Simulation summary

NbNBr (space group P3m1, trigonal), two-dimensional crystal, 2L | DFT (LDA) | density of electronic states g(E) within roughly 0.2 eV on either side of the Fermi level 1.149 states/eV per atom
C15 MgZn2 (space group Fd-3m) | DFT (r2SCAN) | density of electronic states g(E) within roughly 0.4 eV on either side of the Fermi level 0.248 states/eV per atom